| compound | space group | case | theory | remark | result | experiment |
|---|---|---|---|---|---|---|
| HfGeO4 | Cmmm, No. 65 | - | r2SCAN | - | static k value 20.0 | - |
| GePbN2O | Cm | - | PBEsol | - | volume 16.5 Å3/atom | - |
| Y3InP4 | Pm-3m, No. 221 | neutral P vacancy (next to 6 Y), 32-atom cell, from the pure elements | r2SCAN | - | energy of formation 3.37 eV | - |
| ScSbSeTe2 | Cm, No. 8 | - | PBE+D3(BJ) | - | volume 26.6 Å3/atom | - |
| ZrHf2TaNbN5 | Imm2, No. 44 | - | r2SCAN | doubtful: it includes the strain energy of another functional's geometry | ΔHf -1.56 eV/atom | - |
| (010) PbSn2O3 surface | P21/m, No. 11 | 5.9 Å film | HSE06@PBE | - | E_vac − E_VBM 5.00 eV | - |
| cuprite-type Ag2O | Pn-3m, No. 224 | neutral Ag vacancy, 48-atom cell | vdW-DF-cx | - | calculated widest gap in the density of states around EF 0.229 eV; calculated gap between the highest occupied and lowest unoccupied levels 0.000 eV | undoped Ag2O (Pn-3m): band gap = 1.2 eV (approximate value) |
| PbSnI4 | R-3m, No. 166 | Bi replacing Sn, 1 in 4 | PBEsol+D3 | doubtful: the moment doesn't fit the electron count, so bands are partly filled on this k-mesh | calculated widest gap in the density of states around EF 1.416 eV; calculated gap between the highest occupied and lowest unoccupied levels 0.000 eV | - |
| TiMoSi2 | Pmn21, No. 31 | - | PET-OMat-S (machine-learned potential) | - | lowest zone-center optical phonon frequency (negative if imaginary) 166.0 cm⁻¹ | - |
| ordered MgSn0.5Si0.5N2 | I-4, No. 82 | neutral Mg vacancy (site 1 of 2), 32-atom cell, from the pure elements | MACE-MPA-0 (machine-learned potential) | - | energy of formation 5.20 eV | - |
| MoSeTe | P-3m1, No. 164 | sheet, 4 layers | PET-MAD-S 1.6+D3(BJ) (machine-learned potential) | - | cleavage energy 0.47 J m⁻² | - |
| TiMo2RuN2 | Imm2, No. 44 | - | PBEsol | - | ΔHf -0.60 eV/atom | - |